{"formula": "Al3N4Y", "sg": "Cm", "case": "Ag replacing Al, an ordered alloy, on the 2a site with 4 N neighbours at a mean 1.96 Å", "xc": "DD-RSH-CAM", "closest silver–nitrogen distance, charge state -1 [angstrom]": 2.26, "displacement of Ag from the lattice site in charge state -1 [angstrom]": 0.15, "closest silver–nitrogen distance, charge state -2 [angstrom]": 2.30, "displacement of Ag from the lattice site in charge state -2 [angstrom]": 0.12}